Sr5Hg3 (I4/mcm)
functional: DFT (r2SCAN)
crystallographic density Dx: 5.79 g/cm^3
energy relative to competing phases: 14 meV/atom
E_coh per atom: 1.74 eV atom⁻¹
N(EF): 0.73 per eV per atom

Sr16RuV7O32 (C2/m)
functional: r²SCAN+U
volume: 13 A^3/atom

ScNi₆Ge₄ (scandium nickel germanide) (R3̄m, no. 166), (101̄1) surface
functional: DFT (r2SCAN)
remark: on (10−11), with the saddle 0.49 eV below the gas
r2SCAN CO₂(g) dissociative chemisorption barrier: 0.00 eV

Sc₃AsS₂ (Immm, no. 71)
functional: DFT (r2SCAN)
volume: 19 A^3/atom

Bi8In3Nb4PO28 (P2/m)
functional: hybrid DFT (HSE06)
volume: 14 A^3/atom

Mn2GaTaO6 (R3)
functional: r²SCAN+U
volume: 11 A^3/atom

Pd₇TlGe₂ (palladium thallium germanide) (C2/m, no. 12)
functional: DFT (r2SCAN)
volume: 16 A^3/atom

HfTi2 (P6/mmm), (0001) surface
functional: DFT (r2SCAN)
specific surface energy: 2.2 J m-2

Mo4N3 (I4/mmm), (100) surface
functional: DFT (r2SCAN)
specific surface energy: 1.1 J m-2

BaPdAuBi2 (P21/m)
functional: r²SCAN+rVV10
E_f: -0.6 eV atom⁻¹

Ba-Ag-Au compound BaAg₂Au₃ (Cmcm, no. 63), (110) surface
functional: DFT (r2SCAN)
vacuum work function: 3.9 eV

RbSbF5 (P1), (1-13) surface
functional: r²SCAN+rVV10
specific surface energy: 0.2 J m-2